[DFT (PBEsol)] RuFeRhGa (F-43m), Ag-for-Ru substitution, 1 in every 8 substituted: unit-cell edge length a = 5.957 Å, mean distance between the dopant and its 8 nearest neighbours = 2.629 Å, relative variation of the volume per atom = 0.958 %
[DFT (PBEsol)] AlB2 (P6/mmm), (10-11) surface, 10.2 Å film: DOS within ~0.2 eV of E_F = 0.101 states/eV per atom